According to rev-vdW-DF2, the reaction Ru(EtCp)* + H* → Ru* + EtCpH* on Al/Ru-terminated RuAl(110) (EtCpH: 1-ethylcyclopentadiene) (remark: DFT didn't follow the whole path) has a stretched Ru-C bond length in the TS geometry (bond breaking) of 2.29 angstrom, a C–H distance in the transition state, forming bond of 1.41 angstrom, a rigid-slab imaginary frequency at the first-order saddle point, given as a positive number of 729 cm^-1, a net Bader charge of the adsorbate at the transition state of -0.93 e and an E_ZPE(TS) − E_ZPE(IS) of -0.08 eV.
According to rev-vdW-DF2, the reaction Ru(PhEt)(chd)* → Ru(chd)* + PhEt* on Ru(0001) precovered with 7.5 CO per nm² (1.59 nm² cell, PhEt: ethylbenzene, chd: 1,3-cyclohexadiene) (remark: DFT didn't follow the whole path; the saddle is mainly another motion than the bond's breaking) has a stretched Ru-C bond length in the TS geometry (bond breaking) of 2.15 angstrom, a rigid-slab imaginary frequency at the first-order saddle point, given as a positive number of 34 cm^-1, a net Bader charge of the adsorbate at the transition state of 0.46 e and an E_ZPE(TS) − E_ZPE(IS) of -0.08 eV.
According to rev-vdW-DF2, the reaction Ru(CO)4* → Ru(CO)3* + CO* on Ru/Si-terminated CsCl-type RuSi(110) precovered with 4.1 CO per nm² (0.97 nm² cell) (remark: the barrier may be too high, as the path starts above the reactants' lowest state; the saddle has no imaginary mode on a rigid slab) has a stretched Ru-C bond length in the TS geometry (bond breaking) of 2.66 angstrom, a net Bader charge of the adsorbate at the transition state of -0.55 e and an E_ZPE(TS) − E_ZPE(IS) of 0.01 eV.